Simulation summary

r2SCAN run on Cd2SnSiO6 [R3], on the lattice of Mg2SnSiO6 (remark: doubtful) finished: harmonic average of the effective mass of holes over crystal directions = 1.809 m0